CuAg$_{2}$Co (R3m), uniaxial strain ∥ [0001]: -3% by TPSS => electronic density of states near the Fermi level (within about 0.2 eV) 0.622 states/eV per atom, average v$_{F}$ 4.552 10⁵ m/s, spin polarisation in the vicinity of the Fermi level -52.60 %, maximum spin magnetic moment on a single atom 1.785 μ_B
IrNiCl$_{6}$ (C2), [100] axis strained by -4.5%, remaining dimensions unchanged by PBE+D3(BJ) => electronic density of states near the Fermi level (within about 0.2 eV) 0.620 states/eV per atom, spin polarisation in the vicinity of the Fermi level 83.39 %, maximum spin magnetic moment on a single atom 1.104 μ_B, strain energy per atom 11.36 meV atom⁻¹, applied uniaxial stress (σ > 0 for tension) -3.594 GPa